Computed values

Within rSCAN, GeZnO$_2$ (space group Cmmm, no. 65) is found to have a conduction-band effective mass of 0.33 mₑ.
tetragonal PbTiO3 (space group P4mm) was studied in GGA-PBEsol, where its lowest zone-center optical phonon frequency (negative if imaginary) equals 89.29 cm-1.